DFT results

| Crystal | Symmetry | System | Functional | Volume per atom [Å³/atom] |
|---|---|---|---|---|
| Co2Cu | P-3m1 | -1.5% biaxial strain in the (0001) plane | DFT-PBEsol | 10.5 |